Compound, Symmetry, Case, Functional, Remark, Work function minus that of the bare surface [eV]
Ni, Fm3̄m, "Ag impurity on the (111) surface, silver adatom in a threefold fcc hollow of the terrace, coverage of one atom per 7.3 Å of step, on unreconstructed vicinal (332) with terraces of width 11.3 Å and close-packed B steps exposing triangular microfacets", DFT (PBEsol), converged only to about 0.04 eV, -0.56
Ag, Fm3̄m, "adsorbed S* on the (111) facet, S* on the fcc site in the middle of the terrace (CN = 3 to terrace Ag), one adsorbate per 8.6 Å step length, non-reconstructed (332) vicinal slab, 13.2 Å terraces, close-packed B-step with a triangular microfacet", DFT (PBEsol), converged only to about 0.04 eV, 0.26
Cu, Fm-3m, "solute Al on the (111) surface, unreconstructed, with the B step (close-packed, with a triangular microfacet), on the vicinal (332) surface with terraces 11.7 Å wide, one Al per 7.6 Å of step, with Al in place of a top-layer Cu atom at the step's foot", DFT (PBEsol), converged only to about 0.04 eV, 0.05
Ru, P6₃/mmc, "Au impurity on the (0001) surface, unreconstructed, B-type step (close-packed, triangular microfacet) on the vicinal (011̄9) surface, mean terrace width 10.5 Å, alternating A and B steps, one Au per 8.1 Å of step edge, Au adatom at an fcc hollow site on the terrace", DFT (PBEsol), converged only to about 0.04 eV, -0.11
Rh, Fm3̄m, "Ni impurity on the (111) surface, vicinal (332) face without reconstruction, 12.3 Å terraces separated by close-packed B ledges (triangular microfacets), one Ni solute per 8.0 Å of ledge, incorporated in place of an edge Rh atom", DFT (PBEsol), converged only to about 0.04 eV, 0.10
Pt, Fm3̄m, "adsorbed S* on the (111) facet, unreconstructed (332) vicinal face with 12.8 Å terraces, close-packed B ledges (triangular microfacets) decorated with one sulfur atom per 8.3 Å, each in an fcc hollow and attached to 2 edge-row and 1 terrace Pt", DFT (PBEsol), converged only to about 0.04 eV, -0.09
Mo, Im3̄m, "Si impurity on the (110) surface, (5 4 1̄) vicinal slab, no reconstruction, steps ∥ [11̄1], terraces 11.5 Å across, 1 step-bound Si adatom/8.1 Å of step", DFT (PBEsol), converged only to about 0.04 eV, 0.09